Ti₃Pt₅ (space group P4/mmm, tetragonal) | LDA | electronic density of states near the Fermi level (within about 0.4 eV): 0.607 states/eV per atom
TiMo₃S₇Se (space group Pm, monoclinic) | r2SCAN+D3(BJ)-ATM | electronic density of states near the Fermi level (within about 0.4 eV): 0.299 states/eV per atom
ordered SnZnTe₁.₇₅Se₀.₂₅ (space group Cm, monoclinic) | LDA+SOC (remark: doubtful) | electronic density of states near the Fermi level (within about 0.4 eV): 0.153 states/eV per atom
PdPt₂AgO₆ (space group Cmmm, orthorhombic) | PBEsol | electronic density of states near the Fermi level (within about 0.4 eV): 0.351 states/eV per atom | alloy formation enthalpy from the Cmmm parent compounds Pt₃AgO₆ and Pd₃AgO₆: -24.51 meV/atom
FeNi₃B₂ (space group Fmm2, orthorhombic) | r2SCAN+rVV10 | electronic density of states near the Fermi level (within about 0.4 eV): 0.674 states/eV per atom | spin polarization ratio near the Fermi energy: -39.29 % | largest single-site spin moment (m_max): 2.496 μB
BaPt2Cu2Au (space group Cccm) | LDA (VWN) | electronic density of states near the Fermi level (within about 0.4 eV): 0.429 states/eV per atom
ordered Hf₀.₅Ti₀.₅N (space group I4₁/amd, tetragonal), neutral v(N) defect, 32 atoms/cell | OFR2 | electronic density of states near the Fermi level (within about 0.4 eV): 0.404 states/eV per atom
hcp Co (space group P63/mmc), Ga substituting for Co, 1 in 36 | PBEsol | electronic density of states near the Fermi level (within about 0.4 eV): 0.997 states/eV per atom | spin polarization ratio near the Fermi energy: -44.20 % | largest single-site spin moment (m_max): 1.657 μB
TiNb2Ge6 (space group C222), Sb substituting for Ge (next to 5 Ge, 2 Nb and 3 Ti), 1 in 24 | HSE06 | electronic density of states near the Fermi level (within about 0.4 eV): 0.273 states/eV per atom
Rh₆Al₂B (space group Fm3̄m, cubic), Sn(Al) defect, on 1 of 8 sublattice sites | PBEsol | electronic density of states near the Fermi level (within about 0.4 eV): 0.730 states/eV per atom
Sn₃Ge₂Si₇ (space group Cm, monoclinic), neutral v(Si) defect (site 3 of 7), 36 atoms/cell | HSE06 | electronic density of states near the Fermi level (within about 0.4 eV): 0.077 states/eV per atom
Nb (space group Im-3m), Rh substituting for Nb, 1 in 32 | r2SCAN | electronic density of states near the Fermi level (within about 0.4 eV): 1.263 states/eV per atom
ordered Hf₀.₂₅Zr₀.₇₅Sb₀.₅As₀.₅ (space group P3m1, trigonal), neutral Oᵢ defect, 32 atoms/cell | rMS-RPBEl | electronic density of states near the Fermi level (within about 0.4 eV): 0.334 states/eV per atom
Nb7Pt (space group R-3m) | r2SCAN+SOC | electronic density of states near the Fermi level (within about 0.4 eV): 0.771 states/eV per atom
La₃Co₂Sn₇ (space group P2/m, monoclinic), Zn(Co) defect, on 1 of 4 sublattice sites | HSE06 | electronic density of states near the Fermi level (within about 0.4 eV): 0.361 states/eV per atom
α′-CoFe, vanadium incorporated on the Co sublattice, on 1 of 16 sublattice sites | LDA (remark: doubtful) | electronic density of states near the Fermi level (within about 0.4 eV): 1.123 states/eV per atom | spin polarization ratio near the Fermi energy: -61.33 % | net spin magnetisation per cell: 63.75 μB | largest single-site spin moment (m_max): 2.508 μB
Sc₆IrTe₂ (space group P31m, trigonal), Se(Te) defect, on 1 of 12 sublattice sites | r2SCAN+SOC | electronic density of states near the Fermi level (within about 0.4 eV): 0.862 states/eV per atom
ordered TiP₀.₅Sb₀.₅ (space group P6₃/mmc, hexagonal) | r2SCAN+rVV10 | electronic density of states near the Fermi level (within about 0.4 eV): 0.433 states/eV per atom
Pt₂CuGa (space group I4/mmm, tetragonal), neutral Ga(Cu) defect, 32 atoms/cell | r2SCAN+SOC | electronic density of states near the Fermi level (within about 0.4 eV): 0.240 states/eV per atom
Ca₃Mg₂Ag (space group C2/m, monoclinic), neutral v(Mg) defect (next to 2 Ag, 8 Ca and 4 Mg), 36 atoms/cell | r2SCAN+SOC | electronic density of states near the Fermi level (within about 0.4 eV): 0.761 states/eV per atom
Pd13Te3 (space group Fd-3m), S substituting for Te (site 2 of 2), 1 in 6 | PBEsol | electronic density of states near the Fermi level (within about 0.4 eV): 0.644 states/eV per atom
L12 NbRu3 (space group Pm-3m), Ag substituting for Nb, 1 in 8 | PBEsol | electronic density of states near the Fermi level (within about 0.4 eV): 1.121 states/eV per atom
RhGa₄Al (space group I4/mcm, tetragonal) | HSE06 | electronic density of states near the Fermi level (within about 0.4 eV): 0.296 states/eV per atom | arithmetic mean of the Voigt and Reuss shear moduli: 32.33 GPa | E_Hill: 87.61 GPa | elastic modulus C11: 148.9 GPa | elastic modulus C12: 49.69 GPa | elastic modulus C13: 81.39 GPa
Nb₂Co₂Cu (space group P4/mbm, tetragonal) | HSE06 | electronic density of states near the Fermi level (within about 0.4 eV): 0.490 states/eV per atom